Simulation summary

## In₂AlN₃ in No. 8
r2SCAN meta-GGA results
shear modulus: 72 GPa
Young modulus: 188 GPa